| Crystal | Space group | Case | Theory | Remark | Result |
|---|---|---|---|---|---|
| rutile RuO2 | - | - | r2SCAN | - | magnetization M 0.0 μB/atom |
| NbCrGe | No. 189 | (10-10) surface plane, outermost layer Nb, subsurface Ge | r2SCAN | - | magnetic moment within the atomic spheres of the uppermost Nb atoms 0.87 μ_B; magnetic moment within the atomic spheres of the uppermost Cr atoms 3.12 μ_B |
| LaPdSbO6 | No. 149 | Mg incorporated on the La sublattice | r2SCAN with HSE06 band edges | further charges may be stable | PL band width W(300 K) for electron capture by the 0 state 0.48 eV |
| ZnSe | - | complex formed by Al incorporated on the Zn sublattice and a Zn vacancy defect | r2SCAN | - | acceptor ionization energy (0/-) 0.20 eV |